Simulation summary

crystal  symmetry  system  method  remark  net magnetization [μB per atom]
F1 Li2 Mn1 O2  #9  (010)-oriented surface, 13.1 Å thick film  LDA+U  -  0.67
Mn1 Zn1  #221  (110)-oriented surface, 12.7 Å thick film  PBE  not the ground state  1.55